Simulation summary

Task: estimate the scalar-relativistic CCSD(T) result for an isolated pair of neutral Ti and Ni atoms (lowest electronic state found, head-on collision, by centre-of-mass energy) (remark: not checked against measurements).
Answer: distance of closest approach at 1 eV 1.549 Å, distance of closest approach at 3 eV 1.469 Å, distance of closest approach at 10 eV 1.307 Å, distance of closest approach at 30 eV 1.130 Å, distance of closest approach at 100 eV 0.906 Å and distance of closest approach at 300 eV 0.699 Å

Task: estimate the scalar-relativistic MP2 result for a pair of neutral Be and Mn atoms in vacuum (collision: head-on, energy: CM frame, electronic state: lowest found) (remark: not checked against measurements).
Answer: distance of closest approach at 3000 eV 0.1709 Å